Calculated properties

Within r²SCAN + Landauer transport, the O-decorated C54 TiSi2(001)/C54 TiSi2(001) interface (28.8 O atoms nm⁻²) (listed from the bottom up, close-packed rows parallel, with a the shortest axis and c the longest) (remark: this method missed its lab check on sharp joins of pure metals; an idealized interface; tunneling, so only an order of magnitude; it has moments that may be an artifact; a lower structure may exist) is found to have a specific resistance of 1260 fΩ m², an average reflection probability R of 99.9 % and a Landauer conductance per unit cross-sectional area of 0.0007940 ×10¹⁵ S/m².

Within r²SCAN+rVV10, Al0.75Sc0.25N:Ga (16.7 cat%), layered hexagonal structure with the layers fixed flat (clamped to the wurtzite phase's (0001) plane at +3% biaxial strain, one quasi-random Al28Sc12Ga8N48 cell) (remark: not checked against measurements) is found to have an energy referenced to the wurtzite film of 152.5 meV per formula unit.

interstitial H near the interface of Si0.75Ge0.25 strained to Si(001) (8.3 Å into the Si0.75Ge0.25 from interface 1, bonded to 2 Si at charge +1, bonded to 1 Si at charge -1) was studied in r2SCAN meta-GGA (remark: one site in one model; the same calculation in HSE06 missed its lab check), where its +1/-1 trap level above the Si0.75Ge0.25 valence band edge equals 0.25 eV.

The etch step (*Ge)2(*GeCl)GeCl + H2O(g) → (*Ge)2(*GeCl)Ge(OH) + HCl(g) (H2O replacing Cl) on Ge(100)-(2×1), with one Cl on each dimer atom (1.28 nm² cell) was studied in r²SCAN+rVV10 (remark: this method missed its lab check on barriers), where its barrier height ΔE‡ above the adsorbed pre-reaction complex equals 0.87 eV, its transition-state energy minus the sum of the isolated reactant energies equals 0.28 eV, its reverse activation barrier with respect to the adsorbed final state equals 0.03 eV and its overall barrier height (greatest energy of any state above any preceding one, desorption steps included) equals 1.14 eV.

Within HSE06 (partly with r²SCAN force constants) + T-matrix and Boltzmann transport, Bi on C's site in 4H-SiC in P63mc (4H polytype, hexagonal (h) C site, charge +1, no free-carrier scattering, 1e20 defects/cm³) (remark: the same calculation in r2SCAN missed its lab check on dopants that give free carriers; the defect's scattering is probably a little low; from a small supercell, whose images affect the defect strongly) is found to have a mean phonon-defect scattering rate at 2 THz (force-constant perturbation only) of 0.11 ns⁻¹, a mean phonon-defect scattering rate at 3 THz (force-constant perturbation only) of 0.60 ns⁻¹, a mean phonon-defect scattering rate at 4 THz (force-constant perturbation only) of 2.1 ns⁻¹, a mean phonon-defect scattering rate at 6 THz (force-constant perturbation only) of 19 ns⁻¹, a mean phonon-defect scattering rate at 8 THz (force-constant perturbation only) of 190 ns⁻¹ and a mean phonon-defect scattering rate at 12 THz (force-constant perturbation only) of 99 ns⁻¹.

An ordered monolayer of the carboxylic acid C12H24O2 (R-COOH → RCOO* + ½ H2, R = undecyl) on bare W(110) surface (4.04 molecules per nm², 2 per cell) was studied in rev-vdW-DF2, where its N_gauche in the tails equals 0 per cell, its average number of bonds between adsorbate and surface, Nb equals 2 per molecule and its average distance from the adsorbate's O to the surface W atoms it is bonded to equals 2.10 Å.

Within LAK with a full core hole on r²SCAN geometries, the O atom (of those within 4 Å) whose 1s level changes most at an O vacancy (charge 0) in amorphous InGaZnO4 (remark: such values missed their lab check; a learned potential made the glass; some sites may ionize in a larger cell; some sites include a lasting rearrangement of the glass) is found to have a ΔE_onset at the O K absorption edge (same atom, with defect minus without), mean over the 3 sites with 2 In + 2 Zn coordination of -0.12 eV, a ΔE_onset at the O K absorption edge (same atom, with defect minus without), mean over the 3 sites with 3 In + 1 Ga coordination of -0.41 eV, a ΔE_onset at the O K absorption edge (same atom, with defect minus without), mean over the 4 sites with 1 In + 2 Ga coordination of -0.68 eV, a shift of the onset of the O K-edge absorption (relative to the same atom without the defect, mean over the 7 sites where it's bonded to 1 In, 1 Ga and 1 Zn) of -0.29 eV, a shift of the onset of the O K-edge absorption (relative to the same atom without the defect, mean over the 5 sites where it's bonded to 1 In, 1 Ga and 2 Zn) of -0.13 eV and a ΔE_onset at the O K absorption edge (same atom, with defect minus without), mean over the 4 sites with 1 In + 3 Zn coordination of -0.19 eV.

Within ωB97M-V//ωB97X-D3(BJ), the gas-phase reaction HfCpCl3 + SiF(OH)(OSiH3)2 → Hf(OSiF(OSiH3)2)CpCl2 + HCl (second reactant: a molecular model of a silanol beside a fluoride; surface modeled: silica) is found to have a transmission coefficient κ (Eckart tunneling, highest TS, 100 °C) of 1, a transmission coefficient κ (Eckart tunneling, highest TS, 200 °C) of 1, a transmission coefficient κ (Eckart tunneling, highest TS, 300 °C) of 1 and a transmission coefficient κ (Eckart tunneling, highest TS, 400 °C) of 1.

Within DFT-LDA, polar orthorhombic (Pca21) ZrO2 ((111) film at +1% biaxial strain, single domain, axis 1 the long one and 3 along the polarization as counted from fluorite) (remark: not checked against measurements) is found to have an elastic tensor component C11 of 379 GPa, an elastic tensor component C22 of 388 GPa, an elastic tensor component C33 of 373 GPa, an elastic tensor component C23 of 128 GPa, an elastic tensor component C13 of 118 GPa and an elastic tensor component C12 of 151 GPa.

The reaction O-H* + (O)2ZrCl2* → (O)3ZrCl* + HCl (later ligand exchange; following O-H* + ZrCl4 → O-ZrCl3* + HCl and then O-H* + O-ZrCl3* → (O)2ZrCl2* + HCl; the grafted Zr is bonded to two O and one OH of the surface) on a-SiO2 with 4.1 OH/nm² (1.45 nm² cell) was studied in r²SCAN+rVV10 (remark: one patch of a glass that a learned potential made), where its TS distance between the H and Cl atoms that become bonded equals 1.29 Å, its d(O–H) at the TS (bond cleaved) equals 2.17 Å, its d(Zr–Cl) at the TS (bond cleaved) equals 2.92 Å and its minimum possible magnitude of the imaginary frequency at the saddle point equals 78 cm-1.

An inhibitor layer of butyl(dimethylamino)dimethylsilane (bound by SiMe2(nBu)(NMe2) → SiC8H20N* + ½ H2) on clean Mo(110) surface (1.54 nm² cell) was studied in optB88-vdW//r²SCAN+rVV10 (remark: r2SCAN+rVV10 missed its lab check on layers' densities and losses), where its saturation packing density, limited by available sites or by a loss of over 1.3 eV in energy gain relative to the first molecule equals 2.6 molecules per nm².

Within r2SCAN meta-GGA, the Al adatom on the Al/Au-terminated (10-1) surface of P21/m AuAl (ideal cut, lowest-energy termination, cell with β = 92°) (remark: this method missed its lab check on pure metals' adatoms; a lower path may exist; may depend on the cell's size; this ideal face wouldn't be stable in equilibrium) is found to have a hopping barrier across [010] of 1.18 eV.

The reaction BCl3(g) + H* → BCl2* + HCl(g) (exchange with a surface group; the two bonds swap partners) at a surface Si atom that is rebonded to a step on H-passivated Si(001)-(2×1) with rebonded SB step edges (4.73 nm² cell) was studied in transition-state theory on r²SCAN+rVV10 (remark: not checked against measurements), where its log10 of the number of barrier crossings per second per free site from the gas at 1 Torr, 400 °C equals -6.2, its log10 of the number of barrier crossings per second per free site from the gas at 1 Torr, 600 °C equals -4.2, its log10 of the number of barrier crossings per second per free site from the gas at 1 Torr, 800 °C equals -2.9, its log10 of the number of barrier crossings per second per free site from the gas at 1 Torr, 1000 °C equals -1.9, its base-10 logarithm of the rate constant (s⁻¹) at 400 °C, with the adsorbed state as the initial state equals 2.4 and its base-10 logarithm of the rate constant (s⁻¹) at 600 °C, with the adsorbed state as the initial state equals 4.7.

Within PBEsol (partly with r²SCAN force constants) + Boltzmann transport (3- and 4-phonon and isotope scattering), monoclinic gallium oxide (300 K, relaxation-time approximation) is found to have a phonon frequency at 10% thermal conductivity accumulation of 0.69 THz, a phonon frequency at 50% thermal conductivity accumulation of 2.2 THz and a phonon frequency at 90% thermal conductivity accumulation of 6.3 THz.

The reaction nPrCOOH → C4H7O2* + H* (by O-H scission; nPrCOOH = butanoic acid) on a-Al2O3 (7.2 OH/nm²) (1.11 nm² cell, gas at 10 Pa) was studied in transition-state theory on r²SCAN+rVV10 (remark: this method missed its lab check on sticking probabilities; one patch of a glass that a learned potential made; the product can fall back, so it assumes a further step that takes 1 s; the slab has a lower form; with estimated vibrations), where its base-10 logarithm of the per-site net rate in s⁻¹ at 150 °C, assuming no competing reactions equals -1.1, its base-10 logarithm of the per-site net rate in s⁻¹ at 250 °C, assuming no competing reactions equals -1.2, its base-10 logarithm of the per-site net rate in s⁻¹ at 350 °C, assuming no competing reactions equals -3.1 and its base-10 logarithm of the per-site net rate in s⁻¹ at 450 °C, assuming no competing reactions equals -4.7.

Within a collision-limit estimate on r²SCAN-D4//PBE0-D3(BJ), the gas-phase reaction YCl2(NMe2) → YCl2 + NMe2 (remark: not checked against measurements) is found to have a log10 of the upper limit to the high-pressure-limit rate constant (s⁻¹) at 200 °C of -19.2, a log10 of the upper limit to the high-pressure-limit rate constant (s⁻¹) at 300 °C of -12.5 and a log10 of the upper limit to the high-pressure-limit rate constant (s⁻¹) at 400 °C of -7.7.

Within r2SCAN meta-GGA, Ta interstitial migration in monoclinic hafnium oxide in P2_1/c (path: the lowest for long-range travel along one line, charge +2) (remark: not checked against measurements) is found to have an Em of 2.75 eV.

the reaction CHCCHCHCHC* → CCHCHCHC* + CH* on Ru/Si-terminated CsCl-type RuSi(110) was studied in optB88-vdW//rev-vdW-DF2 (remark: not checked against measurements), where its energy change of the surface reaction, each species adsorbed on its own equals 0.55 eV.

a free-standing (001) film of 6 cation layers cut from polar orthorhombic (Pca21) Hf0.5Zr0.5O2 (polar axis c, Hf and Zr in alternate planes, with 4 H2O taken up on each face and 1 × (H⁺ taken off on the positive face and H⁺ added on the negative face) per 26 Å² cell) was studied in one-shot HSE06 on r²SCAN+rVV10 orbitals and geometries (remark: not checked against measurements; some molecules are loosely bound and turn easily; sensitive to the arrangement of H; the k-mesh can miss a band edge), where its E_vac − E_CBM(bulk) at the positive polar face equals 1.49 eV and its electron affinity of the P− face measured from the bulk EC equals 1.65 eV.

Within DD-RSH-CAM, a Ni interstitial defect in A-type lanthanum oxide (remark: a lower state may be missing; a further charge may be stable; this method missed its lab check) is found to have a maximum stable charge state of 4 e.

Within binary-encounter-Bethe (BEB) theory on Hartree-Fock orbitals with an ωB97M-V threshold, gaseous SnH3(SiH3) (name: trihydrido(silyl)tin) (remark: not checked against measurements) is found to have an electron-impact TICS at 100 eV of 8.76 Å², an electron-impact TICS at 200 eV of 6.35 Å², an electron-impact TICS at 500 eV of 3.47 Å² and an electron-impact TICS at 1000 eV of 2.04 Å².

the reaction (Cp)* → cyclo[CCHCHCHCH]* + H* on Al-terminated γ-TiAl(110) was studied in optB88-vdW//rev-vdW-DF2 (remark: the same calculation in rev-vdW-DF2 missed its lab check), where its reaction barrier measured from the adsorbed reactant equals 1.12 eV.

an O vacancy in amorphous In-Ga-Zn oxide (In:Ga:Zn = 1:1:2) (Fermi level at the conduction band minimum, against ½O2) was studied in HISS (remark: a learned potential made the glass; not checked against measurements), where its standard deviation among samples of the formation energy at the energetically most favorable site, charge +2 equals 0.32 eV and its standard deviation among samples of the formation energy at the energetically most favorable site, charge 0 equals 0.15 eV.

Os on the Si site in beta-silicon nitride (net spin 0 μB at charge 0 and 1 μB at charge -1) was studied in r2SCAN meta-GGA (remark: such energies were too low in their lab check), where its vertical emission energy for radiative electron capture at charge state 0 equals 1.32 eV, its vertical photoionization energy for electron emission from charge state -1 equals 2.89 eV, its vertical emission energy for radiative hole capture at charge state -1 equals 2.10 eV and its vertical valence-band-to-defect transition energy, initial charge 0 equals 3.66 eV.

Within r²SCAN+rVV10, the reaction Mo(NMe2)4 → C8H23MoN4* + H* (by C-H scission; Mo(NMe2)4 = tetrakis(dimethylamido)molybdenum) on clean Pt(111) surface (1.07 nm² cell) (remark: this method missed its lab check on barriers) is found to have a barrier height measured from the adsorbed state of 0.86 eV.

Within rev-vdW-DF2, Ir_5 on clean α-MoO3(010) (lowest form found, unreacted with the surface) (remark: the same calculation in r2SCAN+rVV10 missed its lab check) is found to have a per-atom dissociation energy of the supported cluster into isolated adatoms of 0.76 eV, an energy per atom relative to the bulk metal of 2.41 eV, an Eb = (E_slab + n E_atom − E_cluster/slab)/n of 5.30 eV and an energy cost of dividing into two surface-bound clusters with 3 and 2 atoms of 1.63 eV.

Within r²SCAN+rVV10, CH4 adsorbed on bare Cu(111) (coverage 1.14 per nm², intact) is found to have a nearest nonbonded approach of adsorbate H to surface Cu of 2.84 Å and a largest Δd(C-H) on adsorption of 0.003 Å.

Within scalar-relativistic r²SCAN, an isolated pair of neutral Sr and Lu atoms (lowest electronic state found, classical scattering by the repulsive part of the potential, Lu striking Sr at rest, by laboratory energy) (remark: not checked against measurements) is found to have a Sn(E = 300 eV) of 677 eV Å², a Sn(E = 899 eV) of 1280 eV Å², a Sn(E = 2997 eV) of 2400 eV Å² and a Sn(E = 8991 eV) of 4000 eV Å².

TiN in Fm-3m (in compression along [111], other stresses relaxed) was studied in r2SCAN meta-GGA (remark: not checked against measurements), where its ideal strength in compression (first peak of true stress vs. strain) equals 72.8 GPa, its engineering compressive strain at the ideal compressive strength equals 19.3 % and its normalised ideal strength σid/E equals 0.159.

Y_i in a-SiCN:H ([H] = 39 at.%) (charge +1, Fermi level at mid-gap, mean over cells' lowest sites) was studied in r²SCAN+rVV10 on r²SCAN geometries (remark: not checked against measurements; the glass is a bond-switching model), where its solution energy with bulk yttrium as the reference state equals -1.10 eV and its dissolution energy with respect to a free Y atom equals -5.44 eV.

Within r2SCAN meta-GGA, lithium niobate in R3c (LiNbO3-type structure, in shear on (0001) along [-1100], other stresses relaxed) (remark: on a k-mesh that may miss the band edges) is found to have a computed bandgap under a shear strain of 0% of 4.00 eV, a computed bandgap under a shear strain of 1.4% of 4.00 eV, a computed bandgap under a shear strain of 3.5% of 3.95 eV, a computed bandgap under a shear strain of 7% of 3.99 eV, a computed bandgap under a shear strain of 10.5% of 4.08 eV and a computed bandgap under a shear strain of 14% of 4.14 eV.

Within r²SCAN-D4//ωB97X-D3(BJ), the gas-phase ion-pair formation e⁻ + Ga(GeH3)Cl2 → Ga(GeH3)Cl⁺ (rearranged) + Cl⁻ + e⁻ (remark: not checked against measurements) is found to have a thermodynamic threshold energy at 0 K of 7.27 eV.